DFT results

According to r2SCAN+rVV10, TiCd$_2$Te$_4$ [I$\bar{4}$] has a calculated bandgap of 0.8 eV.
At the r2SCAN+U level, VNiCuO$_4$ [Cmcm] shows a V/N of 11 Å^3/atom.
At the DFT (r2SCAN) level, Ag3GeO4 [P-43n] shows a formation enthalpy of -0.8 eV/atom.
At the DFT (r2SCAN) level, NiYbH$_3$ [Pm$\bar{3}$m] shows a K$_0$ of 115 GPa.
At the DFT-PBEsol level, Sn$_2$Hf$_3$C$_2$ [P$\bar{3}$m1] shows an elastic shear modulus of 87 GPa and a tensile modulus of 216 GPa.
According to derived from HSE06, and from the study of doping limits (r2SCAN, against HSE06's band edges), PdCdLa$_2$O$_6$ [P2$_1$/c] has an energy span from the hole-doping limit to the electron-doping limit of 1.16 eV.
At the r2SCAN+rVV10 level, the (100) SrK$_2$O$_2$ surface [Pbcn] shows a semi-local DFT ionization potential (IP) of 2.95 eV and a semi-local DFT electron affinity (EA) of 0.68 eV.
According to the study of adsorption in HSE06 (starting from r2SCAN's structures), the (010) BiSbO$_4$ surface [Pnna] (slab: large) has an OH adsorption energy (HSE06) of 2.29 eV.
According to DFT (r2SCAN), ZnBePN3 [Cc] has a formation enthalpy of -0.8 eV/atom.
At the DFT (r2SCAN) level, ZnHfTiO5 [Pmma] shows a formation enthalpy of -3.0 eV/atom.
At the hybrid DFT (HSE06) level, Ti$_3$Ac$_4$O$_{12}$ [R$\bar{3}$] shows a calculated bandgap of 4.6 eV.
At the DFT (r2SCAN) level, Zr$_8$Hf$_7$BiO$_{32}$ [P$\bar{4}$2m] shows a calculated density of 8.22 g/cc, a decomposition energy (negative if stable) of 51 meV/atom and an E$_{coh}$ per atom of 7.37 eV/atom.
At the DFT (r2SCAN) level, Lu$_2$Ca$_6$O$_9$ [P$\bar{3}$m1] shows a formation enthalpy of -3.4 eV/atom.
According to DFT (r2SCAN), CuNaI$_2$ [P3m1] has a net magnetization of 0.0 Bohr magnetons per atom.
At the DFT (r2SCAN) level, CdAg$_2$GeO$_4$ [I$\bar{4}$2m] shows a V/N of 15 Å^3/atom.
According to DFT (r2SCAN), Sr$_2$Sb$_2$O$_7$ [Fd$\bar{3}$m] has a formation enthalpy of -2.3 eV/atom.
According to PBEsol, with faces that a learned potential relaxed and DFT didn't, AlTa$_3$ [Pm$\bar{3}$n] has an E$_{form}$ of a 5 nm particle from MLFF-relaxed slabs not re-relaxed in DFT of 0.217 eV/atom.
At the DFT (r2SCAN) level, PbW$_9$As$_2$ [P4/mmm] shows a calculated density of 16.20 g/cc, a decomposition energy (negative if stable) of 87 meV/atom and a total density of states (TDOS) at E$_F$ of 0.43 per eV per atom.
At the r2SCAN+rVV10 level, a neutral oxygen-site vacancy in Bi$_4$Sr$_3$Sb$_2$O$_{18}$ [P321] shows a M$_{tot}$(with vacancy) − M$_{tot}$(pristine) of 0.00 μB.
According to hybrid DFT (HSE06), Nb$_2$CuNa$_3$Sb$_2$O$_{12}$ [P$\bar{1}$] has a calculated bandgap of 1.3 eV.
At the DFT (r2SCAN) level, ScPd [Pm-3m] shows a net magnetization of 0.0 Bohr magnetons per atom.
At the hybrid DFT (HSE06) level, Ag2Au4Ga3Al3O12 [C2/m] (no spin) shows a calculated bandgap of 1.8 eV.
At the r2SCAN+rVV10 level, KZnN [I4/mmm] shows a formation enthalpy of -0.1 eV/atom.
At the r2SCAN+rVV10 level, GaLaF [R$\bar{3}$m] shows a Wulff-shape surface energy Σγ_hkl A$_{hkl}$/ΣA_hkl of 0.97 J m⁻², an area fraction of the dominant facet family in the Wulff shape of 32 %, a flatness of the Wulff construction of 1.5, an elongation of the equilibrium morphology of 1, an equilibrium crystal shape (ECS) sphericity Ψ of 0.91 and a 5 nm particle formation energy of -2.245 eV/atom.